{"formula": "SiMe3Cl adsorbed on bare NiSi(010), in the setting Pnma, whose b is the shortest axis", "case": "coverage 0.89 per nm², intact", "xc": "rev-vdW-DF2", "remark": "may include a relaxation of the slab itself; the thin slab distorts; the surface is metastable, as it has a lower form; at best metastable, as a reacted form is lower in r2SCAN+rVV10", "shortest bond from adsorbate Cl to surface Ni [Å]": 2.50}